Simulation summary

Calculations on AgMn2SbTe4 in I-42m with r²SCAN (remark: not the ground state) yield a hole eff. mass (directional harmonic avg.) of 0.793 m₀, an elastic stiffness constant C11 of 46.71 GPa, an elastic stiffness constant C12 of 34.74 GPa, an elastic stiffness constant C13 of 34.84 GPa, an elastic stiffness constant C33 of 45.53 GPa and an elastic stiffness constant C44 of -6.79 GPa.
Calculations on GeClI in Pnma, no. 62 (on the lattice of SnClI) with optB88-vdW yield a hole eff. mass (directional harmonic avg.) of 0.645 m₀.
With PBEsol, we obtain for SrSnTi2O6 in R3, no. 146 (on the lattice of SrSnHf2O6) a hole eff. mass (directional harmonic avg.) of 2.086 m₀, a Hill-averaged shear modulus GH of 21.66 GPa, a Hill Young's modulus EH of 52.66 GPa, an elastic stiffness constant C11 of 120.7 GPa and an elastic stiffness constant C12 of 50.10 GPa.
With optB88-vdW, we obtain for C2H6IAs in Pbca, no. 61 a hole eff. mass (directional harmonic avg.) of 3.401 m₀.
With rVV10, we obtain for XeC2O4F2 in C2/m (at 6 GPa) (remark: doubtful) a hole eff. mass (directional harmonic avg.) of 2.626 m₀.
Calculations on KNaZn3O4 in Cm, no. 8 with PBEsol (remark: doubtful) yield a hole eff. mass (directional harmonic avg.) of 1.038 m₀.
Calculations on orthorhombic WSnO4 (+4.5% shear strain between [001] and [100]) with r2SCAN+rVV10 (remark: doubtful) yield a hole eff. mass (directional harmonic avg.) of 1.938 m₀.
Calculations on zincblende beryllium sulfide (+1% biaxial strain in the (001) plane) with PBEsol+D3(BJ) yield a hole eff. mass (directional harmonic avg.) of 0.484 m₀, a strain energy per atom of 1.262 meV per atom and an average in-plane stress (σxx + σyy)/2 (tensile > 0) of 1.685 GPa.